First-principles data

Formula  Symmetry  System  Theory  Remark  Result
the gas-phase dissociative electron attachment e⁻ + TeS2 → TeS⁻ + S  -  -  CCSD(T)//ωB97X-D3(BJ)  not checked against measurements; spin-contaminated  thermochemical threshold energy at 0 K 0.51 eV
an isolated pair of neutral B and Re atoms  -  lowest electronic state found, relative to the separate atoms  scalar-relativistic CCSD(T)  not checked against measurements  interaction energy (0.2 Å apart) 5995.7 eV; interaction energy (0.25 Å apart) 3651.1 eV; interaction energy (0.3 Å apart) 2385.3 eV; interaction energy (0.35 Å apart) 1618.6 eV; interaction energy (0.4 Å apart) 1125.0 eV; interaction energy (0.45 Å apart) 800.6 eV
p(2×1)-O/Mo(110) (0.5 ML, threefold hollow)  -  surface O atom (bonded to 3 Mo; level with the surface's top heavy atom; one of 8 alike)  r2SCAN ΔSCF on r2SCAN+rVV10 geometries  -  core-level O 1s binding energy (from the Fermi level, calibrated to one measured line) 530.12 eV
ZnInGaO4 (IGZO)  R3m  vanadium atom occupying a Ga lattice site, ordered model, charge +2, no free-carrier scattering, averaged over directions  HSE06 (partly with r2SCAN force constants) + T-matrix and Boltzmann transport  the same calculation in r2SCAN missed its lab check on dopants that give free carriers; the defect's scattering is probably a little low; the real, disordered material conducts heat much less well  lattice thermal conductivity at 300 K (1e17 defects/cm³) 25.4 W/(m K); lattice thermal conductivity at 300 K (1e18 defects/cm³) 25.4 W/(m K); lattice thermal conductivity at 300 K (1e19 defects/cm³) 25.1 W/(m K); lattice thermal conductivity at 300 K (1e20 defects/cm³) 22.7 W/(m K); lattice thermal conductivity at 300 K (1e21 defects/cm³) 14.8 W/(m K)
Si dangling bond (backed by two Ge and one Si) with As in place of the Si near the interface of HfO2/SiO2 on Si0.75Ge0.25(001) strained to Si  -  0.6 Å into the Si0.75Ge0.25 from interface 4, the lower (001) face of Si0.75Ge0.25 against SiO2  HISS  one site in one model; not checked against measurements  passivation reaction energy (negative if exothermic) exchanging atoms with grey As and Si (Fermi level at mid-gap of Si0.75Ge0.25) -1.58 eV
oxygen vacancy close to the Si(001)–SiO2 interface in structural model 2  -  0.2 Å into the amorphous SiO2 from interface 1  HSE06  one site in one model; one charge is only metastable; this method missed its lab check  transition level above valence band of Si (+2/+1) -0.23 eV; transition level above valence band of Si (+2/0) -1.12 eV; transition level above valence band of Si (+1/0) -2.02 eV
monoclinic HfO2  P21/c  B on Hf's site, charge +1, spin 1, about C1 symmetry, nucleus: O with 3 Hf at 2.11 to 2.24 Å and 1 O at 2.19 Å, 3.84 Å from the atom with the most spin  r2SCAN on HSE06 geometries  a lower, rearranged state exists; in a test radical the isotropic part was over 25% off the all-electron value  isotropic ¹⁷O hyperfine coupling a -37.5 MHz; axial ¹⁷O hyperfine coupling b (A∥ = a + 2b) -48.8 MHz
wurtzite gallium(III) nitride  -  N self-interstitial, charge +2, spin 1/2, about C1 symmetry, nucleus: Ga with 4 N at 1.89 to 2.05 Å, 2.77 Å from the atom with the most spin  PBEsol on HSE06 geometries  -  quadrupole coupling eQVzz/h of ⁶⁹Ga 64.1 MHz; net spin on the atom (in its Voronoi cell) 0.038 electrons
bare TiN(100)  -  reaction Mo(cht)(CO)3 → Mo(cht)(CO)2* + CO* (Mo(cht)(CO)3 = tricarbonyl(cycloheptatriene)molybdenum) at a full inhibitor layer of butylphosphonic acid (bound by BuPO3H2 → PC4H10O3* + ½ H2; 5.6 per nm²), less one molecule per cell,, 1.78 nm² cell  optB88-vdW//r2SCAN+rVV10  not checked against measurements; a surface atom is drawn up, over an unknown barrier; from a constrained structure, not a true saddle; its electronic state is in doubt  activation barrier (from the adsorbed state) 8.52 eV
the gas-phase dissociation NMe2 → MeN=CH2 + H  -  parent molecule: dimethylaminyl radical  PBE0-D3(BJ)//ωB97X-D3(BJ)  not checked against measurements  bond dissociation energy at 0 K 1.56 eV
gaseous InF2(NH2)  -  name: amidodifluoroindium  binary-encounter-Bethe (BEB) theory on Hartree-Fock orbitals with an ωB97M-V threshold  not checked against measurements  electron-impact ionization rate coefficient (Maxwellian electrons, kT = 2 eV) 7.2e-17 m³/s; electron-impact ionization rate coefficient (Maxwellian electrons, kT = 3 eV) 7.2e-16 m³/s; electron-impact ionization rate coefficient (Maxwellian electrons, kT = 5 eV) 5.8e-15 m³/s; electron-impact ionization rate coefficient (Maxwellian electrons, kT = 10 eV) 3.8e-14 m³/s
dissociation of adsorbed SiHCl3 into SiHCl2* and Cl* on Si-terminated C54 TiSi2(111)  -  -  harmonic transition-state theory on rev-vdW-DF2  this method missed its lab check on barriers; an adsorbed state has a lower form, perhaps behind a barrier; a pose with a barely broken bond is lower; a lower path, on which other bonds change too, may exist  log10 of the forward rate constant in s⁻¹ (200 °C) 5.9; log10 of the forward rate constant in s⁻¹ (300 °C) 6.9; log10 of the forward rate constant in s⁻¹ (400 °C) 7.7
uncovered (111) face of CoSi2 with a terminal silicon–cobalt–silicon trilayer  -  surface Si atom (bonded to 3 Co and 2 Si, and to N of the adsorbate; 0.1 Å above the adsorbate-free surface's top heavy atom; one of 2 alike) beside intact adsorbed Zr(NEtMe)4, coverage 0.91 per nm²  PBEsol ΔSCF on r2SCAN+rVV10 geometries  its lab check passed, but had no case like this  core-level Si 2p3/2 binding energy (from the Fermi level, calibrated to one measured line) 99.56 eV; core-level Si 2p3/2 binding-energy shift (relative to the substrate's own line) -0.02 eV
the transition state of the gas-phase silylation GaF3 + SiH4 → Ga(SiH3)F2 + HF  -  singlet path  ωB97X-D3(BJ)  -  Ga-F distance (breaking bond) 1.94 Å; Ga-F Mayer bond order (breaking bond) 0.55; H-Si distance (breaking bond) 1.88 Å; H-Si Mayer bond order (breaking bond) 0.39; Ga-Si distance (forming bond) 2.56 Å; Ga-Si Mayer bond order (forming bond) 0.55
gas-phase dissociation Ge(NMe2) → Ge + NMe2  -  -  r2SCAN-D4//ωB97X-D3(BJ)  not checked against measurements; an atom's spin-orbit lowering may be too small  bond dissociation energy at 0 K 3.13 eV
gaseous [La(NH2)3]2  -  -  PBE0-D3(BJ)  -  dipole moment 0.02 D; HOMO energy -5.98 eV; calculated HOMO-LUMO gap 5.15 eV; zero-point energy 382.6 kJ/mol; standard entropy at 298 K 536 J/(mol K); harmonic wavenumber of the strongest infrared band 577 cm-1
amorphous oxide with a metal composition of In:Ga:Zn = 2:3:1  -  O atom (bonded to 1 In and 2 Ga; 3.78 Å from the defect) at interstitial H (charge -1; as H on metal; nearest metals Zn at 1.6 Å, Ga at 2.6 Å, Ga at 2.7 Å, Ga at 3.1 Å and Ga at 3.1 Å)  r²SCAN  not checked against measurements; a learned potential made the glass; usually not the lowest form at this charge; without the cell's charged background, about 0.2 eV higher per unit of positive charge; with the core hole its sign may differ  initial-state O 1s binding-energy shift (relative to its element's mean in the defect-free film) 0.29 eV; initial-state O 1s binding-energy shift (relative to the same atom without the defect) -0.15 eV
Al3Sc (scandium trialuminide)  Pm-3m  Ar trapped at a vacancy of Sc, Ar next to 12 Al  r²SCAN  -  shortest Ar-Al distance 2.92 Å; distance of Ar from the nearest ideal Sc site (a vacated one) 0.00 Å
amorphous In-Ga-Zn oxide (In:Ga:Zn = 4:2:3)  -  O atom (bonded to 3 In and 1 Zn; 3.54 Å from the defect) at interstitial H (charge -1; as H on metal; nearest metals In at 1.8 Å, In at 2.0 Å, Ga at 2.1 Å, In at 2.6 Å and In at 3.5 Å)  r²SCAN  not checked against measurements; a learned potential made the glass; usually not the lowest form at this charge; without the cell's charged background, about 0.2 eV higher per unit of positive charge; with the core hole its sign may differ  initial-state O 1s binding-energy shift (relative to its element's mean in the defect-free film) -0.40 eV; initial-state O 1s binding-energy shift (relative to the same atom without the defect) -0.22 eV
the gas-phase ligand exchange ReF6 + Si2H6 → ReHF5 + SiH3SiH2F  -  -  ωB97X-D3(BJ)  -  Re-F distance (reacting bond in the first reactant) 1.82 Å; Re-F Mayer bond order (reacting bond in the first reactant) 1.07; Hirshfeld charge on the Re in the first reactant 0.92 e; Si-H distance (reacting bond in the second reactant) 1.49 Å; Si-H Mayer bond order (reacting bond in the second reactant) 0.95; Hirshfeld charge on the Si at the reaction site in the second reactant 0.2 e
gaseous BCl3(PMe3)  -  -  PBE0-D3(BJ)  -  dipole moment 7.29 D; HOMO energy -7.71 eV; calculated HOMO-LUMO gap 7.10 eV; zero-point energy 322.2 kJ/mol; standard entropy at 298 K 440 J/(mol K); harmonic wavenumber of the strongest infrared band 742 cm-1
In in place of one Al atom 4.1 Å below the Al/Co-terminated CoAl(110) surface  -  -  rev-vdW-DF2  -  height of In above the clean surface's top atoms -4.08 Å; displacement of In from the lattice site 0.04 Å; distance from In to the nearest Co 2.52 Å; distance from In to the nearest Al 2.87 Å; Bader charge of In 0.16 e; largest displacement of a host atom 0.13 Å
HfMoSi  Pnma  r2SCAN structure, axes b < a < c  PBEsol + Boltzmann transport with a constant mean free path  not checked against measurements  transverse orbital magnetoresistance Δρ/ρ (averaged over three axes, with field times mean free path at 100 T nm) 2.6 %; transverse orbital magnetoresistance Δρ/ρ (averaged over three axes, with field times mean free path at 1000 T nm) 69 %; longitudinal orbital magnetoresistance Δρ/ρ (averaged over three axes, with field times mean free path at 100 T nm) 1.3 %; longitudinal orbital magnetoresistance Δρ/ρ (averaged over three axes, with field times mean free path at 1000 T nm) 25 %
isolated system of one neutral potassium atom and one neutral silver atom  -  lowest electronic state found, positive if the Ag end is positive  scalar-relativistic r2SCAN  -  dipole moment (1.2 Å apart) -4.37 D; dipole moment (1.3 Å apart) -5.05 D; dipole moment (1.4 Å apart) -5.48 D; dipole moment (1.5 Å apart) -5.72 D; dipole moment (1.6 Å apart) -5.86 D; dipole moment (1.8 Å apart) -6.06 D